DFT results

Q: What does r2SCAN+rVV10 give for FeIn2TeSe3 in P1 (at 600 K)?
A: The lattice thermal conductivity (k_L) is 1.5 W/mK, the lattice contribution to thermal conductivity in the isotopically pure limit is 1.5 W/mK, the κ_lat (grain size 100 nm) is 1.1 W/mK, the thermal diffusivity of the lattice is 1.0 mm²/s, the volumetric heat capacity at constant volume is 1.43 MJ/(m³ K) and the heat-capacity-weighted mean anharmonic linewidth relative to frequency (%) is 3.1.